Within PBEsol ΔSCF on r2SCAN+rVV10 geometries, a Zr atom (in C7H11NZr; bonded to N and 5 C, and to 3 O of the surface) of the adsorbed product of the step O-H* + O-Zr(C5H5)(NMe2)2* → (O)2Zr(C5H5)(NMe2)* + HNMe2 (earlier: ZrCp(NMe2)3 binds at O-H and loses NMe2 as HNMe2) on hydroxylated (-111) face of monoclinic-phase ZrO2 bearing 4.5 bridging OH groups per square nanometer (coverage 0.75 per nm²) (remark: not checked against measurements; the product may have lower forms; less sure for a transition metal in a compound) is found to have a core-level Zr 3d5/2 binding-energy shift (relative to Zr bonded to 3 N and 5 C in gaseous ZrCp(NMe2)3) of 0.14 eV.